Computed values

## Ca2 O3 Zn1 [Immm]
BEEF-vdW results
lowest Γ-point phonon frequency excluding acoustic modes (imaginary reported as negative): -156.0 cm-1

## WAs2 (tungsten diarsenide) [C2/m], +3% uniaxial strain along [010]
r2SCAN results
lowest Γ-point phonon frequency excluding acoustic modes (imaginary reported as negative): 120.4 cm-1

## Ge1 Hf1 O8 Si2 [Cmm2], at 4.5 GPa
PBEsol results
remark: doubtful: two programs disagree under PBEsol
lowest Γ-point phonon frequency excluding acoustic modes (imaginary reported as negative): 18.52 cm-1

## MgLaCu2 [Fm-3m]
r2SCAN results
lowest Γ-point phonon frequency excluding acoustic modes (imaginary reported as negative): 43.87 cm-1

## Ca1 Mg3 Se4 [Cm]
PBEsol results
lowest Γ-point phonon frequency excluding acoustic modes (imaginary reported as negative): 39.74 cm-1
direction-averaged optical dielectric constant: 4.641
isotropically averaged refractive index n(λ → ∞): 2.154

## Zn3Al2S5Se [R3]
r2SCAN results
lowest Γ-point phonon frequency excluding acoustic modes (imaginary reported as negative): 79.18 cm-1
direction-averaged optical dielectric constant: 5.070
isotropically averaged refractive index n(λ → ∞): 2.252
refractive index difference ne − no: 0.011

## Ga1 In4 P2 Sb3 [R3m]
SevenNet-l3i5+D3(BJ) (machine-learned potential) results
lowest Γ-point phonon frequency excluding acoustic modes (imaginary reported as negative): 19.82 cm-1

## YAgSeS [P3m1], +1% biaxial strain in the (0001) plane, other dimensions held
PBEsol results
lowest Γ-point phonon frequency excluding acoustic modes (imaginary reported as negative): 17.53 cm-1
direction-averaged optical dielectric constant: 8.010
isotropically averaged refractive index n(λ → ∞): 2.830
refractive index difference ne − no: -0.071

## Ca1 Mg1 Se5 Zn3 [Imm2]
SevenNet-l3i5 (machine-learned potential) results
lowest Γ-point phonon frequency excluding acoustic modes (imaginary reported as negative): 37.72 cm-1

## BaAl2O4 [P6322], +1.5% uniaxial strain along [1-100]
rigid-ion Morse (force field) results
lowest Γ-point phonon frequency excluding acoustic modes (imaginary reported as negative): 53.22 cm-1

## Al2 Rh3 Y1 [P6/mmm]
PET-OMat-S (machine-learned potential) results
lowest Γ-point phonon frequency excluding acoustic modes (imaginary reported as negative): 15.97 cm-1

## In1 P1 Sr1 [P3m1]
PET-OMAD-S (machine-learned potential) results
lowest Γ-point phonon frequency excluding acoustic modes (imaginary reported as negative): 106.3 cm-1

## CaFe2Al3 [P4/mmm], +3.38% shear strain between [110] and [001]
MACE-MPA-0 (machine-learned potential) results
lowest Γ-point phonon frequency excluding acoustic modes (imaginary reported as negative): 121.8 cm-1

## Ba1 O8 S1 Se1 Sr1 [P3m1], +0.5% biaxial strain in the (10-10) plane
r2SCAN results
lowest Γ-point phonon frequency excluding acoustic modes (imaginary reported as negative): -64.22 cm-1
direction-averaged optical dielectric constant: 2.431
isotropically averaged refractive index n(λ → ∞): 1.559

## In2 Mg1 Sr1 [Fm-3m]
LDA results
lowest Γ-point phonon frequency excluding acoustic modes (imaginary reported as negative): 77.23 cm-1

## Co1 O3 Sr2 [Immm]
rigid-ion Morse (force field) results
remark: doubtful: it relaxed to a cell whose proportions differ from the given one's by over 8%
lowest Γ-point phonon frequency excluding acoustic modes (imaginary reported as negative): 59.05 cm-1